First-principles data

| Compound | Case | Functional | Remark | Minimum Cl-Al distance from the solute [angstrom] | Minimum Cl-Cu distance from the solute [angstrom] | Chlorine solute atomic volume from Voronoi analysis [Å³] |
|---|---|---|---|---|---|---|
| Al-terminated θ-CuAl2(001)/Ta-terminated TaN(0001) (WC type) coincidence interface with Cl on the Cu site | ground-state solute site, one solute per 1.08 nm² of interface, lattice-matched at 3:15 surface cells with a 15° twist, TaN strained by 0.1% and -3.7% | r2SCAN meta-GGA | an idealized interface, with no sites tried inside the TaN | 2.27 | 2.31 | 18.7 |